tetragonal Tl₂CdGeS₄(100) slab [I4̄2m], 7.7 Å slab; HSE06; theoretical smallest direct gap 2.210 eV
tetragonal TaNbIn(100) slab [I4mm], 5.2 Å slab; r2SCAN; electronic density of states near the Fermi level (within about 0.2 eV) 0.872 states/eV per atom
hexagonal YPdZn [P6̄2m]; r2SCAN; volume per atom 19.5 A^3/atom
trigonal ordered Ta₀.₅Nb₀.₅W₂ [P3̄m1], Ta-site Pb, 1/6 substitution; PBEsol; ΔE_sub 3.21 eV